{"formula": "monoclinic ZrO2", "sg": "P21/c", "case": "La on Zr's site next to Ta on Zr's site, charge +1, spin 1/2, about C1 symmetry, nucleus: Zr with 7 O at 2.01 to 2.71 Å, 2.71 Å from the atom with the most spin", "xc": "DD-PBE0 on HSE06 geometries", "remark": "hardly checked against measurements for such a metal; a lower, rearranged state exists; the isotropic part is numerically unsure by about 3 MHz; the isotropic part lacks core polarization", "a_iso(⁹¹Zr) [MHz]": 8.24}
{"formula": "HfZrO4", "sg": "Pc", "case": "Ga on Hf's site next to La on Zr's site, polar orthorhombic phase, Hf and Zr in alternate (001) planes, charge -1, spin 1/2, about C1 symmetry, nucleus: Zr with 7 O at 2.05 to 2.30 Å, 2.15 Å from the atom with the most spin", "xc": "HSE06", "remark": "this charge is never the stable one; the isotropic part is numerically unsure by about 3 MHz; the isotropic part lacks core polarization", "a_iso(⁹¹Zr) [MHz]": 14.6}
{"formula": "zircon-type ZrSiO4", "case": "yttrium-yttrium pair (Y_Zr–Y_Zr), charge -1, spin 1/2, about Cs symmetry, nucleus: Zr with 8 O at 2.12 to 2.30 Å, 4.1 Å from the atom with the most spin", "xc": "DD-PBE0 on HSE06 geometries", "remark": "the isotropic part is numerically unsure by about 3 MHz; the isotropic part lacks core polarization", "a_iso(⁹¹Zr) [MHz]": 1.47}